DFT results

## surface of H2N-Si-Si-H dimer units
VASP (PBE, half hole) results
N 1s shift: 0.00 eV
Si 2p shift of the left atom: 0.69 eV
Si 2p shift of the right atom: 0.28 eV

## HO-Si(NH)-CH2-Si-OCH3 dimer configuration at an applied strain of +1.5%
Quantum ESPRESSO (PBE, equivalent core) results
N 1s shift: -1.32 eV
Si 2p shift of the right atom: 1.14 eV

## H2N–Si–Si(CH2)–Br surface dimer under +1.5% strain
Quantum ESPRESSO (PBE, equivalent core) results
N 1s shift: -0.24 eV

## +0.5% strained HS-Si-NH-Si-Br dimer structure
r2SCAN ΔSCF with a full core hole results
N 1s shift: -1.10 eV
Si 2p shift of the right atom: 1.21 eV

## −1% strained surface of F–Si–O–Si(O)–NH2 dimers
VASP (PBE, half hole) results
N 1s shift: 0.08 eV
Si 2p shift of the left atom: 2.07 eV

## H2N–Si(NH)–Si–H dimers
Quantum ESPRESSO (PBE, equivalent core) results
N 1s shift: 0.23 eV
Si 2p shift of the left atom: 0.91 eV

## Si(O)–S–Si dimer terminated by H2N (left) and OH (right) under +0.5% strain
VASP (PBE, half hole) results
N 1s shift: 0.32 eV
Si 2p shift of the right atom: 1.38 eV